First-principles data

1. rhombohedral strontium nitride fluoride in R-3m: DFT (PBE) lattice parameter a 3.795 Å, unit-cell parameter c 18.74 Å, calculated density 4.440 g/cm³, average nearest-neighbor distance 2.641 Å